Relaxed structures from a DFT study of Y on Al's site at the threading edge (a-type) dislocation in AlN (P63mc)

They can include metastable forms and reference structures, such as a clean host or a free molecule. Learned potentials proposed many of the starting structures, and made any amorphous part.

The defect in the dipole's cell (Al339N340Y, charge -2), relaxed in r2SCAN:
680
Lattice="26.4386 0 -0.0002 1.6211 26.9622 -0.0001 0 0 9.9566" pbc="T T T"
Al 23.463 19.037 0.032
Al 26.304 19.313 0.01
Al 2.852 19.505 0.003
Al 23.992 21.837 0.039
N 8.985 9.062 1.827
N 22.196 16.194 1.825
N 19.307 16.449 1.834
N 20.852 18.999 1.801
N 18.02 19.367 1.836
N 20.055 21.951 1.827
N 18.91 0.185 1.898
N 22.182 0.156 1.903
N 25.502 0.285 1.901
N 2.379 0.441 1.901
N 15.586 0.369 1.895
N 5.693 0.607 1.902
N 12.267 0.568 1.897
N 8.979 0.672 1.901
N 20.563 2.821 1.897
N 23.8 2.837 1.9
N 17.319 2.899 1.898
N 0.642 2.951 1.901
N 3.956 3.116 1.903
N 14.018 3.076 1.9
N 7.314 3.315 1.905
N 10.664 3.299 1.903
N 19.005 5.518 1.895
N 22.182 5.482 1.895
N 25.372 5.528 1.898
N 15.801 5.635 1.9
N 2.163 5.657 1.904
N 5.459 5.872 1.911
N 12.52 5.853 1.909
N 8.98 6.252 1.937
N 20.657 8.188 1.884
N 23.721 8.187 1.887
N 17.615 8.282 1.884
N 26.776 8.281 1.889
N 3.338 8.469 1.887
N 14.627 8.463 1.883
N 11.755 8.743 1.862
N 6.211 8.757 1.863
N 22.192 10.883 1.874
N 25.179 10.941 1.879
N 19.21 10.952 1.872
N 1.687 11.123 1.884
N 16.271 11.137 1.875
N 4.591 11.375 1.88
N 13.371 11.374 1.874
N 7.487 11.621 1.865
N 10.48 11.618 1.863
N 20.714 13.602 1.855
N 23.674 13.59 1.864
N 17.8 13.808 1.863
N 26.596 13.777 1.878
N 3.062 14.026 1.884
N 14.895 14.039 1.872
N 5.989 14.236 1.879
N 11.972 14.24 1.872
N 8.982 14.308 1.874
N 25.088 16.402 1.863
N 1.535 16.685 1.886
N 16.415 16.713 1.862
N 4.476 16.879 1.885
N 13.476 16.893 1.871
N 7.471 16.981 1.882
N 10.485 16.986 1.878
N 23.544 18.989 1.86
N 26.362 19.334 1.885
N 2.881 19.514 1.888
N 15.056 19.545 1.864
N 5.91 19.632 1.888
N 12.032 19.648 1.878
N 8.973 19.678 1.884
N 24.249 21.917 1.9
N 16.878 22.125 1.851
N 27.442 22.068 1.893
N 4.202 22.222 1.895
N 7.382 22.317 1.892
N 10.546 22.334 1.887
N 13.707 22.269 1.878
N 22.162 24.397 1.909
N 18.751 24.639 1.882
N 25.572 24.59 1.903
N 2.439 24.741 1.901
N 15.45 24.826 1.886
N 5.718 24.893 1.898
N 8.965 24.977 1.896
N 12.196 24.955 1.892
Al 22.184 17.935 2.424
Al 18.434 21.135 2.432
Al 18.93 1.989 2.475
Al 22.177 1.96 2.478
Al 25.461 2.07 2.481
Al 2.328 2.228 2.482
Al 15.638 2.159 2.476
Al 5.662 2.406 2.48
Al 12.311 2.367 2.477
Al 8.987 2.482 2.478
Al 20.585 4.617 2.479
Al 23.782 4.632 2.481
Al 0.573 4.738 2.484
Al 17.381 4.695 2.479
Al 3.848 4.9 2.487
Al 14.125 4.864 2.483
Al 7.214 5.105 2.504
Al 10.778 5.085 2.505
Al 19.106 7.315 2.481
Al 22.187 7.278 2.482
Al 25.276 7.323 2.485
Al 1.907 7.446 2.49
Al 16.054 7.429 2.484
Al 4.905 7.635 2.492
Al 13.064 7.62 2.488
Al 7.726 7.938 2.498
Al 10.236 7.927 2.496
Al 20.682 9.983 2.477
Al 23.699 9.98 2.481
Al 17.688 10.081 2.478
Al 26.703 10.077 2.486
Al 3.22 10.267 2.486
Al 14.744 10.266 2.478
Al 6.12 10.531 2.482
Al 11.845 10.522 2.478
Al 8.984 10.76 2.479
Al 19.209 12.743 2.469
Al 22.189 12.669 2.47
Al 25.177 12.728 2.48
Al 1.674 12.921 2.484
Al 16.287 12.941 2.471
Al 4.584 13.164 2.485
Al 13.379 13.168 2.475
Al 7.501 13.372 2.485
Al 10.464 13.371 2.482
Al 20.692 15.379 2.454
Al 23.682 15.362 2.469
Al 17.803 15.609 2.46
Al 26.595 15.57 2.481
Al 3.056 15.823 2.486
Al 14.902 15.841 2.47
Al 5.996 16.012 2.486
Al 11.964 16.018 2.478
Al 8.981 16.08 2.483
Al 19.37 18.245 2.456
Al 25.018 18.193 2.466
Al 1.446 18.485 2.488
Al 16.499 18.518 2.458
Al 4.421 18.666 2.485
Al 13.525 18.683 2.47
Al 7.452 18.764 2.482
Al 10.499 18.769 2.477
Y 22.124 20.833 2.486
Al 25.868 21.095 2.457
Al 2.639 21.291 2.474
Al 15.264 21.328 2.454
Al 5.813 21.415 2.477
Al 12.114 21.434 2.468
Al 8.969 21.464 2.475
Al 23.964 23.645 2.477
Al 20.353 23.668 2.457
Al 27.261 23.839 2.475
Al 17.057 23.894 2.455
Al 4.109 24.004 2.477
Al 7.357 24.104 2.476
Al 10.577 24.122 2.473
Al 13.798 24.053 2.465
Al 22.16 26.231 2.473
Al 18.83 26.413 2.47
Al 25.492 26.364 2.478
Al 2.372 26.523 2.479
Al 15.514 26.614 2.468
Al 5.685 26.683 2.478
Al 8.968 26.773 2.476
Al 12.227 26.751 2.472
N 7.695 7.847 4.35
N 10.267 7.838 4.349
N 8.983 10.729 4.336
N 20.684 15.351 4.333
N 23.68 15.35 4.347
N 17.78 15.57 4.349
N 22.139 17.961 4.279
N 25.065 18.141 4.338
N 19.316 18.19 4.326
N 16.462 18.489 4.347
N 18.253 21.147 4.324
N 18.927 2.015 4.387
N 22.181 1.985 4.389
N 25.464 2.098 4.39
N 15.635 2.186 4.387
N 2.332 2.26 4.391
N 5.667 2.436 4.395
N 12.302 2.399 4.392
N 8.985 2.508 4.394
N 20.586 4.631 4.384
N 23.784 4.648 4.385
N 17.383 4.71 4.385
N 0.571 4.757 4.388
N 3.844 4.923 4.393
N 14.127 4.884 4.39
N 7.227 5.137 4.399
N 10.755 5.122 4.398
N 19.11 7.311 4.374
N 22.189 7.277 4.375
N 25.274 7.322 4.377
N 1.894 7.438 4.377
N 16.067 7.418 4.373
N 4.874 7.61 4.37
N 13.094 7.593 4.368
N 20.68 9.968 4.366
N 23.702 9.968 4.369
N 17.682 10.061 4.366
N 26.709 10.061 4.373
N 3.227 10.244 4.374
N 14.737 10.241 4.368
N 6.124 10.501 4.363
N 11.84 10.491 4.36
N 22.19 12.649 4.355
N 19.197 12.717 4.355
N 25.186 12.71 4.365
N 1.693 12.894 4.372
N 16.268 12.91 4.362
N 4.601 13.139 4.372
N 13.361 13.14 4.364
N 7.509 13.35 4.36
N 10.454 13.348 4.358
N 26.617 15.537 4.367
N 3.074 15.797 4.375
N 14.881 15.812 4.359
N 6.007 15.994 4.371
N 11.95 15.998 4.363
N 8.979 16.065 4.367
N 1.465 18.461 4.378
N 4.431 18.654 4.379
N 13.505 18.669 4.364
N 7.453 18.757 4.376
N 10.491 18.761 4.371
N 25.957 21.096 4.388
N 2.661 21.299 4.391
N 15.209 21.335 4.366
N 5.819 21.424 4.385
N 12.096 21.44 4.374
N 8.965 21.471 4.38
N 20.405 23.655 4.363
N 23.933 23.671 4.402
N 17.041 23.938 4.374
N 27.269 23.875 4.396
N 4.116 24.031 4.391
N 7.36 24.125 4.387
N 10.572 24.141 4.382
N 13.786 24.079 4.378
N 22.16 26.265 4.391
N 18.832 26.433 4.384
N 25.493 26.394 4.394
N 2.379 26.56 4.392
N 5.691 26.714 4.391
N 15.503 26.652 4.383
N 8.968 26.799 4.389
N 12.221 26.779 4.386
N 22.919 20.674 4.763
Al 5.444 5.88 4.946
Al 12.536 5.857 4.944
Al 8.982 6.307 4.866
Al 8.984 9.003 4.949
Al 22.173 16.262 4.94
Al 19.312 16.457 4.947
Al 16.419 16.701 4.948
Al 23.533 18.948 4.931
Al 20.831 19.209 4.862
Al 18.033 19.365 4.925
Al 20.027 21.731 4.924
Al 22.151 24.399 4.948
Al 18.907 0.193 4.957
Al 22.179 0.167 4.963
Al 25.494 0.3 4.97
Al 15.595 0.375 4.96
Al 2.376 0.466 4.969
Al 5.693 0.628 4.966
Al 12.271 0.586 4.96
Al 8.981 0.688 4.963
Al 20.562 2.831 4.964
Al 17.321 2.912 4.962
Al 23.798 2.852 4.966
Al 0.637 2.971 4.968
Al 3.953 3.139 4.966
Al 14.023 3.092 4.961
Al 7.315 3.338 4.958
Al 10.666 3.321 4.956
Al 19.01 5.524 4.963
Al 22.182 5.49 4.966
Al 25.366 5.539 4.966
Al 15.814 5.641 4.959
Al 2.149 5.668 4.963
Al 20.659 8.189 4.966
Al 23.719 8.189 4.969
Al 17.62 8.277 4.966
Al 26.77 8.279 4.971
Al 14.636 8.448 4.967
Al 3.329 8.456 4.973
Al 6.214 8.722 4.964
Al 11.753 8.708 4.961
Al 19.206 10.948 4.964
Al 22.19 10.883 4.966
Al 25.18 10.939 4.971
Al 1.694 11.11 4.973
Al 16.265 11.123 4.964
Al 4.601 11.355 4.972
Al 13.363 11.353 4.965
Al 7.498 11.594 4.969
Al 10.47 11.591 4.967
Al 20.71 13.609 4.957
Al 23.669 13.601 4.964
Al 17.793 13.798 4.957
Al 26.603 13.766 4.972
Al 3.072 14.008 4.973
Al 14.887 14.023 4.96
Al 6 14.219 4.973
Al 11.963 14.222 4.967
Al 8.983 14.294 4.97
Al 25.085 16.397 4.969
Al 1.534 16.669 4.973
Al 4.479 16.866 4.976
Al 13.476 16.88 4.963
Al 7.473 16.973 4.973
Al 10.485 16.977 4.969
Al 26.332 19.315 4.978
Al 2.868 19.507 4.98
Al 15.064 19.539 4.957
Al 5.906 19.63 4.976
Al 12.035 19.645 4.966
Al 8.973 19.677 4.972
Al 24.271 21.857 4.999
Al 16.846 22.138 4.961
Al 27.44 22.076 4.981
Al 4.197 22.234 4.976
Al 7.38 22.326 4.971
Al 10.546 22.342 4.967
Al 13.7 22.277 4.962
Al 18.787 24.598 4.957
Al 25.543 24.585 4.977
Al 2.43 24.763 4.973
Al 15.458 24.845 4.957
Al 5.716 24.913 4.97
Al 8.966 24.992 4.966
Al 12.2 24.97 4.962
Al 22.564 20.562 6.705
N 11.756 8.744 6.84
N 6.211 8.757 6.841
N 8.985 9.062 6.806
N 7.487 11.621 6.843
N 10.481 11.619 6.841
N 20.72 13.617 6.834
N 23.673 13.599 6.84
N 17.81 13.826 6.847
N 14.898 14.042 6.85
N 22.203 16.237 6.802
N 25.093 16.41 6.848
N 19.341 16.502 6.831
N 16.426 16.719 6.838
N 23.586 18.975 6.808
N 20.987 19.178 6.762
N 18.05 19.387 6.815
N 15.07 19.544 6.847
N 20.073 21.944 6.793
N 18.911 0.19 6.875
N 22.182 0.156 6.879
N 25.494 0.273 6.882
N 2.377 0.439 6.88
N 15.588 0.369 6.874
N 5.692 0.606 6.88
N 12.268 0.568 6.876
N 8.979 0.671 6.88
N 20.564 2.822 6.875
N 23.8 2.836 6.878
N 0.639 2.947 6.88
N 17.319 2.901 6.876
N 3.955 3.115 6.881
N 14.018 3.077 6.878
N 7.314 3.315 6.883
N 10.664 3.299 6.882
N 19.005 5.519 6.873
N 22.183 5.483 6.873
N 25.371 5.528 6.876
N 15.801 5.636 6.878
N 2.162 5.656 6.882
N 5.458 5.872 6.89
N 12.52 5.853 6.887
N 8.98 6.252 6.916
N 20.658 8.19 6.863
N 23.721 8.188 6.865
N 17.616 8.285 6.863
N 26.775 8.281 6.868
N 3.337 8.469 6.865
N 14.628 8.465 6.861
N 22.192 10.887 6.852
N 25.178 10.944 6.857
N 19.212 10.959 6.851
N 1.687 11.124 6.863
N 16.274 11.143 6.855
N 4.591 11.375 6.858
N 13.372 11.375 6.852
N 26.596 13.779 6.858
N 3.062 14.026 6.862
N 5.989 14.236 6.857
N 11.974 14.24 6.851
N 8.982 14.308 6.853
N 1.537 16.684 6.863
N 4.477 16.879 6.863
N 13.482 16.893 6.85
N 7.472 16.981 6.861
N 10.488 16.986 6.857
N 26.365 19.332 6.863
N 2.882 19.515 6.867
N 5.911 19.632 6.867
N 12.037 19.648 6.858
N 8.975 19.678 6.864
N 24.156 21.844 6.923
N 16.883 22.124 6.866
N 27.417 22.058 6.889
N 4.196 22.221 6.877
N 7.38 22.316 6.872
N 10.546 22.333 6.868
N 13.708 22.268 6.864
N 22.162 24.411 6.871
N 18.763 24.636 6.867
N 25.541 24.553 6.89
N 2.432 24.736 6.881
N 15.452 24.827 6.867
N 5.717 24.892 6.878
N 8.964 24.976 6.875
N 12.197 24.955 6.871
Al 22.19 12.674 7.448
Al 19.215 12.753 7.447
Al 16.294 12.951 7.449
Al 20.711 15.4 7.431
Al 23.679 15.373 7.442
Al 17.827 15.64 7.436
Al 14.913 15.845 7.445
Al 22.208 17.984 7.42
Al 19.473 18.343 7.378
Al 16.532 18.524 7.429
Al 13.536 18.683 7.448
Al 18.492 21.152 7.394
Al 15.271 21.325 7.439
Al 12.116 21.433 7.45
Al 20.402 23.629 7.396
Al 17.071 23.9 7.43
Al 13.802 24.054 7.445
Al 22.159 26.234 7.441
Al 18.836 26.41 7.442
Al 15.516 26.614 7.447
Al 18.93 1.991 7.452
Al 22.179 1.958 7.455
Al 25.457 2.063 7.459
Al 2.326 2.226 7.46
Al 15.639 2.159 7.453
Al 5.662 2.405 7.459
Al 12.312 2.367 7.455
Al 8.987 2.482 7.457
Al 20.585 4.617 7.457
Al 23.783 4.631 7.459
Al 0.572 4.736 7.462
Al 17.381 4.696 7.457
Al 3.847 4.899 7.465
Al 14.125 4.865 7.461
Al 7.213 5.105 7.482
Al 10.778 5.086 7.484
Al 19.106 7.316 7.46
Al 22.187 7.279 7.46
Al 25.276 7.323 7.463
Al 1.906 7.445 7.468
Al 16.054 7.431 7.462
Al 4.905 7.635 7.47
Al 13.065 7.621 7.466
Al 7.726 7.938 7.476
Al 10.237 7.927 7.475
Al 20.682 9.986 7.456
Al 23.699 9.982 7.459
Al 17.69 10.085 7.456
Al 26.702 10.078 7.464
Al 3.22 10.267 7.465
Al 14.747 10.27 7.457
Al 6.12 10.531 7.461
Al 11.847 10.523 7.456
Al 8.984 10.761 7.457
Al 25.174 12.732 7.457
Al 1.674 12.921 7.463
Al 4.584 13.164 7.463
Al 13.382 13.169 7.453
Al 7.502 13.372 7.463
Al 10.466 13.372 7.46
Al 26.597 15.571 7.462
Al 3.057 15.823 7.464
Al 5.997 16.012 7.464
Al 11.968 16.018 7.456
Al 8.982 16.08 7.461
Al 25.035 18.19 7.468
Al 1.449 18.484 7.464
Al 4.421 18.666 7.464
Al 7.453 18.764 7.461
Al 10.502 18.769 7.456
Al 25.841 21.07 7.471
Al 2.629 21.288 7.459
Al 5.811 21.415 7.458
Al 8.969 21.463 7.455
Al 23.884 23.606 7.46
Al 27.247 23.833 7.458
Al 4.106 24.003 7.457
Al 7.357 24.104 7.456
Al 10.577 24.122 7.452
Al 25.479 26.343 7.457
Al 2.368 26.518 7.459
Al 5.684 26.682 7.457
Al 8.968 26.773 7.455
Al 12.228 26.75 7.451
N 4.873 7.61 9.349
N 13.094 7.594 9.346
N 7.695 7.847 9.328
N 10.267 7.838 9.327
N 20.68 9.969 9.344
N 23.703 9.968 9.347
N 17.682 10.064 9.344
N 14.739 10.245 9.346
N 6.124 10.501 9.341
N 11.841 10.492 9.338
N 8.983 10.73 9.315
N 22.191 12.648 9.333
N 19.199 12.722 9.332
N 25.19 12.706 9.342
N 16.275 12.921 9.339
N 4.6 13.14 9.35
N 13.364 13.143 9.342
N 10.455 13.35 9.336
N 7.509 13.351 9.338
N 23.695 15.332 9.318
N 20.695 15.353 9.308
N 17.803 15.601 9.322
N 26.607 15.554 9.346
N 14.892 15.818 9.337
N 6.005 15.996 9.349
N 11.955 16 9.342
N 8.98 16.067 9.345
N 22.21 17.913 9.269
N 25.003 18.187 9.34
N 19.431 18.272 9.268
N 16.516 18.499 9.324
N 13.528 18.671 9.342
N 10.498 18.762 9.35
N 18.505 21.138 9.329
N 15.279 21.328 9.346
N 20.432 23.706 9.337
N 17.069 23.929 9.348
N 18.927 2.022 9.365
N 22.183 1.988 9.367
N 25.461 2.093 9.368
N 15.634 2.189 9.365
N 2.33 2.257 9.37
N 5.667 2.434 9.374
N 12.304 2.397 9.371
N 8.986 2.507 9.372
N 20.587 4.633 9.362
N 23.785 4.648 9.363
N 17.382 4.713 9.363
N 0.571 4.755 9.366
N 3.844 4.921 9.371
N 14.126 4.886 9.368
N 7.227 5.136 9.377
N 10.755 5.121 9.376
N 19.11 7.312 9.352
N 22.189 7.278 9.353
N 25.274 7.322 9.355
N 1.894 7.438 9.355
N 16.067 7.42 9.351
N 26.71 10.06 9.351
N 3.226 10.246 9.352
N 1.69 12.9 9.351
N 3.07 15.8 9.354
N 1.443 18.463 9.356
N 4.422 18.656 9.358
N 7.452 18.758 9.354
N 25.815 21.074 9.387
N 2.622 21.295 9.37
N 5.809 21.423 9.364
N 12.118 21.438 9.354
N 8.968 21.47 9.359
N 23.868 23.661 9.38
N 27.247 23.863 9.372
N 4.109 24.027 9.369
N 7.359 24.123 9.365
N 10.576 24.139 9.361
N 13.799 24.073 9.356
N 22.16 26.284 9.368
N 18.835 26.446 9.36
N 25.482 26.379 9.37
N 2.373 26.552 9.37
N 15.509 26.645 9.362
N 5.689 26.711 9.37
N 8.969 26.797 9.367
N 12.224 26.775 9.365
Al 8.982 6.306 9.845
N 22.289 20.727 9.763
Al 18.907 0.205 9.936
Al 22.181 0.173 9.941
Al 25.488 0.292 9.945
Al 15.595 0.381 9.937
Al 2.373 0.462 9.947
Al 5.693 0.625 9.944
Al 12.274 0.582 9.938
Al 8.983 0.685 9.941
Al 20.563 2.834 9.942
Al 17.32 2.915 9.94
Al 23.799 2.853 9.944
Al 0.636 2.968 9.945
Al 3.952 3.137 9.944
Al 14.023 3.094 9.939
Al 7.315 3.337 9.936
Al 10.667 3.32 9.934
Al 19.01 5.526 9.941
Al 22.183 5.491 9.944
Al 25.366 5.539 9.944
Al 15.814 5.643 9.937
Al 2.149 5.667 9.942
Al 5.443 5.88 9.924
Al 12.536 5.858 9.922
Al 20.658 8.189 9.945
Al 23.719 8.189 9.947
Al 17.62 8.279 9.944
Al 26.771 8.279 9.949
Al 14.637 8.451 9.945
Al 6.214 8.722 9.942
Al 11.753 8.709 9.939
Al 8.984 9.003 9.927
Al 22.191 10.882 9.944
Al 25.182 10.937 9.949
Al 19.206 10.951 9.942
Al 16.268 11.129 9.941
Al 13.363 11.355 9.943
Al 7.498 11.594 9.947
Al 10.471 11.592 9.945
Al 20.712 13.609 9.935
Al 23.675 13.591 9.944
Al 17.802 13.814 9.931
Al 26.598 13.775 9.949
Al 14.89 14.026 9.939
Al 11.965 14.223 9.945
Al 8.983 14.295 9.948
Al 22.198 16.222 9.924
Al 25.067 16.418 9.946
Al 19.341 16.489 9.907
Al 16.43 16.705 9.93
Al 13.482 16.881 9.941
Al 10.488 16.977 9.947
Al 20.979 19.083 9.938
Al 18.096 19.357 9.916
Al 15.095 19.533 9.934
Al 12.048 19.643 9.944
Al 8.975 19.677 9.949
Al 20.208 21.924 9.94
Al 16.947 22.121 9.918
Al 7.378 22.324 9.948
Al 10.556 22.339 9.944
Al 13.735 22.269 9.936
Al 22.155 24.441 9.936
Al 18.787 24.626 9.925
Al 25.52 24.56 9.949
Al 2.418 24.752 9.95
Al 15.471 24.833 9.934
Al 5.713 24.909 9.948
Al 8.968 24.989 9.944
Al 12.206 24.964 9.94
Al 3.329 8.457 9.951
Al 1.692 11.113 9.951
Al 4.601 11.355 9.95
Al 3.071 14.01 9.952
Al 6 14.219 9.952
Al 1.53 16.672 9.955
Al 4.477 16.867 9.955
Al 7.473 16.973 9.952
Al 5.901 19.629 9.955
Al 27.371 22.063 9.955
Al 4.179 22.229 9.951
